DFT results

YLaAsSb(11-20) in R3m, rhombohedral, film thickness 6.5 Å by HSE12s -> electron affinity 3.60 eV
BaCuAs in I41md, (110) surface, 9.4 Å film by rev-vdW-DF2 -> electron affinity 3.11 eV
In2BPAs2(100) in Imm2, orthorhombic, film thickness 7.6 Å by v2-sregTM -> electron affinity 4.46 eV
CrNaK2H6(110) in Fm-3m, cubic, film thickness 5.7 Å by GAM -> electron affinity 2.00 eV
Cd2OTe(110) in I-42d, tetragonal, film thickness 8.2 Å by GGA-PBEsol -> electron affinity 4.61 eV
Hf3S2SeTe3 in P31m, trigonal, isolated sheet, 1-layer by HSE06+D3(BJ) (remark: doubtful: this k-mesh is coarse for a metal) -> electron affinity 4.55 eV
BiSF, O_S center in a sheet, O doping level: 8.33% by r2SCAN meta-GGA (remark: doubtful) -> electron affinity 5.03 eV
WTe2 (tungsten ditelluride) in P-6m2, hexagonal, isolated sheet, 3-layer stack by HISS (remark: doubtful) -> electron affinity 3.61 eV
Nb3TeI7 in P3m1, trigonal, isolated sheet, 3-layer stack by HSE06+D3(BJ) (remark: doubtful) -> electron affinity 3.84 eV
TlKCl4(001) in I41/a, tetragonal, film thickness 3.8 Å by PBEsol+D3(BJ) -> electron affinity 4.34 eV
CdZn4SeTe4 in R3m, (11-20) surface, 8.6 Å film by HSE06 hybrid DFT -> electron affinity 3.36 eV
ZnCdO2(110) in Cmc21, orthorhombic, film thickness 9.1 Å by r2SCAN+D3(BJ) (remark: doubtful: the cells may differ in a second way, such as a distortion that only some of them made, so their differences needn't come from the stated change) -> electron affinity 5.02 eV